Simulation summary

r²SCAN gives Ag6ClF5 (C2/m) an electron density of states mass of 0.38 m_e, an effective density of conduction states at 300 K of 5.9e+18 per cm³, a distance to the next conduction band of 4.34 eV, a hole mass of 1.5 m_e, a hole density of states mass of 5.0 m_e and an effective density of valence states at 300 K of 2.8e+20 per cm³.